According to DFT (PBE), Ag4BrCl3 [Pm-3m] has a formation energy from the elements of -0.43 eV/atom.